Computed values

crystal; symmetry; system; theory; remark; isotropic hyperfine constant a(²⁹Si) [MHz]; axial spin-dipolar term b of the ²⁹Si A-tensor (A∥ = a_iso + 2b) [MHz]
β-silicon nitride; P63/m; platinum incorporated on the silicon sublattice (Pt(Si)), charge -3, spin 1/2, about C1 symmetry, nucleus: Si with 4 N at 1.70 to 1.76 Å, 2.84 Å from the atom with the most spin; DD-PBE0 on HSE06 geometries; the isotropic part lacks core polarization; 5.72; -0.55
diamond cubic Si; Fd-3m; Pt on Si's site, charge +1, spin 1/2, about C3v symmetry, nucleus: Si with 4 Si at 2.35 to 2.37 Å, 6.04 Å from the atom with the most spin, mean of 3 alike; r2SCAN on HSE06 geometries; the isotropic part lacks core polarization; -26.7; -5.13
alpha-quartz silica; -; fluorine–arsenic defect pair (F(O)–As(Si)), charge +1, spin 1/2, about C1 symmetry, nucleus: Si with 4 O at 1.59 to 1.67 Å, 3.02 Å from the atom with the most spin; DD-PBE0 on HSE06 geometries; "this charge is never the stable one; the isotropic part lacks core polarization"; 5.95; 0.29
4H-silicon carbide; -; oxygen–boron defect pair (O(i)–B(Si)), 4H polytype, charge 0, spin 1/2, on the hexagonal site of Si, about C1 symmetry, nucleus: Si with 4 C at 1.82 to 1.89 Å, 1.82 Å from the atom with the most spin, mean of 2 alike; r2SCAN on HSE06 geometries; the isotropic part lacks core polarization; 33.3; 0.81